Computed values

(100) BaCsSb surface (Pnma) | r²SCAN | E_surf: 0.30 J/m²
(112) Cd2Cu4Ca surface (I4/mmm) | r²SCAN | E_surf: 0.90 J/m²
(0001) Sn4Sr3S5 surface (R-3m) | r2SCAN+rVV10 | E_surf: 0.62 J/m²
(001) TaTi2MgLiC2O3 surface (P21/m) | r²SCAN | E_surf: 1.41 J/m²
(101) Be2SiAs2Te surface (I-4m2) | r2SCAN+rVV10 (remark: may be polar) | E_surf: 1.00 J/m²
FeCr2Te4 (C2/m), (40-1) surface | r²SCAN | E_surf: 0.37 J/m²
(001) OsNiTa surface (Pnma), NM calculation | r²SCAN | E_surf: 2.56 J/m²
(02-21) HfCs2Ge2O6 surface (R-3m) | r2SCAN+rVV10 | E_surf: 1.27 J/m²
(100) zinc telluride surface | r2SCAN+rVV10 | E_surf: 0.57 J/m² [observed: ZnTe (F-43m): surface energy 0.56 J/m² ((110) face, fracture energy, fracture experiments)]
(110) NbTiSrTl5Se8 surface (Pc) | r2SCAN+rVV10 | E_surf: 0.34 J/m²
(001) ordered FeGa0.25Al0.75 surface (Pmmm) | r²SCAN | E_surf: 1.71 J/m²
(001) orthorhombic silver(I) thiocyanate surface (Pnnm) | r²SCAN | E_surf: 0.10 J/m²